DFT results

Task: estimate the rev-vdW-DF2 result for the reaction Mo(NH2)Br2* → Mo(NH)Br2* + H* on Mo/N-terminated β-Mo2N(001).
Answer: N–H distance in the transition state, breaking bond 1.44 angstrom, ν‡ (magnitude of the imaginary frequency, fixed slab) 1280 cm-1, Bader charge on the adsorbate in the transition state (net) -0.83 e and ZPE correction to Ea,fwd -0.24 eV

Task: estimate the rev-vdW-DF2 result for the reaction N2H4* + O* → NH2NH* + OH* on Ru(0001) precovered with 9.8 O per nm² (simulation cell of 1.02 nm² in the surface plane) (remark: the layer rearranges into a higher form than its reference, and a lower one may exist).
Answer: N–H distance in the transition state, breaking bond 1.39 angstrom, forming H-O bond distance at the TS 1.14 angstrom, ν‡ (magnitude of the imaginary frequency, fixed slab) 596 cm-1, Bader charge on the adsorbate in the transition state (net) -0.53 e and ZPE correction to Ea,fwd -0.14 eV

Q: What does rev-vdW-DF2 give for the elementary step Ta(CH3O)3(NH3)* → Ta(CH3O)3(NH2)* + H* on the N-terminated (10-11) surface of ε-phase TaN?
A: The N–H distance in the transition state, breaking bond is 1.35 angstrom, the ν‡ (magnitude of the imaginary frequency, fixed slab) is 1175 cm-1, the Bader charge on the adsorbate in the transition state (net) is -0.21 e and the ZPE correction to Ea,fwd is -0.18 eV.

Q: What does rev-vdW-DF2 give for the reaction Ti(N(CH3)2)2(NH3)* → Ti(HN(CH3)2)(N(CH3)2)(NH2)* on N/Ti-terminated TiN(100)?
A: The N–H distance in the transition state, breaking bond is 1.23 angstrom, the forming N-H bond distance at the TS is 1.42 angstrom, the ν‡ (magnitude of the imaginary frequency, fixed slab) is 1014 cm-1, the Bader charge on the adsorbate in the transition state (net) is 0.05 e and the ZPE correction to Ea,fwd is -0.14 eV.

Task: estimate the rev-vdW-DF2 result for the reaction (CH3)3CNH2* → (CH3)3CNH* + H* on Si-terminated hexagonal MoSi2(10-11).
Answer: N–H distance in the transition state, breaking bond 1.41 angstrom, ν‡ (magnitude of the imaginary frequency, fixed slab) 1204 cm-1, Bader charge on the adsorbate in the transition state (net) -0.46 e and ZPE correction to Ea,fwd -0.21 eV

Q: What does rev-vdW-DF2 give for the reaction NH3* → NH2* + H* on Si-terminated C54-TiSi2(111)?
A: The N–H distance in the transition state, breaking bond is 1.39 angstrom, the ν‡ (magnitude of the imaginary frequency, fixed slab) is 1217 cm-1, the Bader charge on the adsorbate in the transition state (net) is -0.51 e and the ZPE correction to Ea,fwd is -0.18 eV.

Task: estimate the rev-vdW-DF2 result for the Langmuir–Hinshelwood step NH3* + F* → NH2* + HF* on the Al-terminated (110) face of γ-TiAl.
Answer: N–H distance in the transition state, breaking bond 1.82 angstrom, forming H-F bond distance at the TS 0.98 angstrom, ν‡ (magnitude of the imaginary frequency, fixed slab) 170 cm-1, Bader charge on the adsorbate in the transition state (net) -0.88 e and ZPE correction to Ea,fwd -0.08 eV

Task: estimate the rev-vdW-DF2 result for NH2 dissociation to NH + H on Ir(111) with 5.8 preadsorbed NH per nm² (simulation cell of 1.03 nm² in the surface plane).
Answer: N–H distance in the transition state, breaking bond 1.53 angstrom, ν‡ (magnitude of the imaginary frequency, fixed slab) 1192 cm-1, Bader charge on the adsorbate in the transition state (net) -0.42 e and ZPE correction to Ea,fwd -0.22 eV

Q: What does rev-vdW-DF2 give for the reaction NH3* → NH2* + H* on Si-terminated PtSi(011) (axes b < a < c)?
A: The N–H distance in the transition state, breaking bond is 1.46 angstrom, the ν‡ (magnitude of the imaginary frequency, fixed slab) is 1398 cm-1, the Bader charge on the adsorbate in the transition state (net) is -0.44 e and the ZPE correction to Ea,fwd is -0.19 eV.

Task: estimate the rev-vdW-DF2 result for N2H4* → NH2NH* + H* on W(110).
Answer: N–H distance in the transition state, breaking bond 1.39 angstrom, ν‡ (magnitude of the imaginary frequency, fixed slab) 1401 cm-1, Bader charge on the adsorbate in the transition state (net) -0.36 e and ZPE correction to Ea,fwd -0.22 eV

Q: What does rev-vdW-DF2 give for the reaction CH2NH2* → CH2NH* + H* on Al/Ni-terminated NiAl(110)?
A: The N–H distance in the transition state, breaking bond is 1.62 angstrom, the ν‡ (magnitude of the imaginary frequency, fixed slab) is 516 cm-1, the Bader charge on the adsorbate in the transition state (net) is -1.00 e and the ZPE correction to Ea,fwd is -0.25 eV.

Task: estimate the rev-vdW-DF2 result for the step NH3* + I* → NH2* + HI* on the Al-terminated (001) facet of the θ phase of CuAl2 (remark: the barrier may be too low, as DFT didn't follow the whole path).
Answer: N–H distance in the transition state, breaking bond 3.70 angstrom, forming H-I bond distance at the TS 1.64 angstrom, ν‡ (magnitude of the imaginary frequency, fixed slab) 94 cm-1, Bader charge on the adsorbate in the transition state (net) -0.82 e and ZPE correction to Ea,fwd -0.23 eV

Q: What does rev-vdW-DF2 give for CH3C(C)NH2* → CH3C(C)NH* + H* on Rh(111)?
A: The N–H distance in the transition state, breaking bond is 1.50 angstrom, the ν‡ (magnitude of the imaginary frequency, fixed slab) is 1260 cm-1, the Bader charge on the adsorbate in the transition state (net) is -0.32 e and the ZPE correction to Ea,fwd is -0.26 eV.

Q: What does rev-vdW-DF2 give for NHNH* → NHN* + H* on Cu(111)?
A: The N–H distance in the transition state, breaking bond is 1.56 angstrom, the ν‡ (magnitude of the imaginary frequency, fixed slab) is 1035 cm-1, the Bader charge on the adsorbate in the transition state (net) is -0.58 e and the ZPE correction to Ea,fwd is -0.20 eV.

Q: What does rev-vdW-DF2 give for the reaction NH3* + O* → NH2* + OH* on Ni/Si-terminated NiSi(010) (axes b < a < c)?
A: The N–H distance in the transition state, breaking bond is 1.08 angstrom, the forming H-O bond distance at the TS is 1.66 angstrom, the ν‡ (magnitude of the imaginary frequency, fixed slab) is 53 cm-1, the Bader charge on the adsorbate in the transition state (net) is -1.44 e and the ZPE correction to Ea,fwd is -0.02 eV.

Task: estimate the rev-vdW-DF2 result for H atom transfer from adsorbed CHNH to the Si-terminated NiSi2(111) surface, leaving HCN*.
Answer: N–H distance in the transition state, breaking bond 1.44 angstrom, ν‡ (magnitude of the imaginary frequency, fixed slab) 1403 cm-1, Bader charge on the adsorbate in the transition state (net) -1.55 e and ZPE correction to Ea,fwd -0.15 eV